Al1 Ga3 P4 (P-43m, #215), strontium substitutional on aluminum (SrAl), an ordered alloy; DFT-r2SCAN (remark: this charge state isn't settled); distance from the Sr atom to its nearest neighbour, P (charge +1) 2.80 Å; displacement of the Sr atom from the lattice site (charge +1) 0.59 Å
InAlP2 (P-4m2), Sr on Al's site; DD-RSH-CAM; distance from the Sr atom to its nearest neighbour, P (charge 0) 2.81 Å; displacement of the Sr atom from the lattice site (charge 0) 0.50 Å; distance from the Sr atom to its nearest neighbour, P (charge -1) 2.81 Å; displacement of the Sr atom from the lattice site (charge -1) 0.05 Å